Computed values

DFT (r2SCAN) run on Y8As3Te4Se [R-3m], neutral As vacancy, 32-atom cell, from the pure elements finished: formation enthalpy = 4.55 eV
DFT (PBEsol) run on CaPtP [P3̄m1, trigonal], neutral Pt vacancy defect, 54-atom host supercell, chemical potentials taken from the elemental phases (remark: doubtful) finished: formation enthalpy = 1.79 eV